First-principles data

## Ta2NiGe (P21/m)
r2SCAN results
ρ_calc: 13.41 g/cm^3
energy above the convex hull of competing phases: 64 meV atom⁻¹
energy of cohesion: 6.46 eV per atom
electronic density of states at the Fermi level N(E_F): 0.69 per eV per atom

## Ba2Sc2O5 (Pbam), interstitial fluorine (F_i)
r2SCAN results
relaxation volume of one F interstitial: 6.8 Å^3
change in total magnetization of the cell upon insertion of one F atom: 1 Bohr magnetons

## BiTeCl (P63mc)
the study of doping limits (r2SCAN+rVV10, against HSE06's band edges) results
n-type doping limit (E_CBM − E_F): 0.10 eV
p-type dopability limit above the valence band edge: 0.31 eV

## K3NaHf2Se6 (C2/m), no spin
r2SCAN+rVV10 results
calculated lowest direct bandgap: 2.33 eV

## Ca2PdZn2 (Immm)
r2SCAN+rVV10 results
calculated electronic band gap: 0.00 eV

## SmInO3 (Pnma)
HSE06 results
ρ_calc: 7.81 g/cm^3
energy above the convex hull of competing phases: 34 meV atom⁻¹

## AgIn2SbTe2 (I-4m2)
r2SCANh results
formation energy per atom: -0.37 eV per atom

## BaZn2O3 (Cmc21)
the study of doping limits (r2SCAN, against HSE06's band edges) results
p-type dopability limit above the valence band edge: 0.43 eV
n-type doping limit (E_CBM − E_F): 0.27 eV